Within HSEsol, Mg4CdTe5 (space group P3m1) (remark: without LO-TO splitting) is found to have a maximum zone-center phonon frequency (no LO-TO splitting) of 286 1/cm.